DFT results

compound & symmetry & system & method & remark & result \\
\hline
MnBi$_{2}$Te$_{4}$ & R$\bar{3}$m & uniaxially strained by +4.5% along [11$\bar{2}$0], zero transverse strain & PBE+D3(BJ) & not the ground state & mean nearest-neighbour distance 2.955 Å; smallest first-neighbour distance of manganese 2.857 Å; distance from manganese to the furthest atom in its first coordination sphere 2.966 Å \\
ordered Cd$_{0.5}$Zn$_{0.5}$S$_{0.5}$Se$_{0.5}$ & Amm2 & at the lattice parameters of PbZnSSe & rev-vdW-DF2 & - & mean nearest-neighbour distance 2.668 Å; mean distance d$_{avg}$ of the 6 nearest atoms from the Cd site 2.916 Å \\
RbLuSe$_{2}$ & R$\bar{3}$m & under +6.75% shear between [11$\bar{2}$0] and [1$\bar{1}$00] & PBE & - & mean nearest-neighbour distance 2.949 Å; smallest first-neighbour distance of lutetium 2.805 Å; distance from lutetium to the furthest atom in its first coordination sphere 2.900 Å \\
TaNbCo4 & P-6m2 & +2.4% biaxial strain in the (0001) plane, other dimensions held & PBEsol & - & mean nearest-neighbour distance 2.500 Å; distance from tantalum to the furthest atom in its first coordination sphere 2.944 Å \\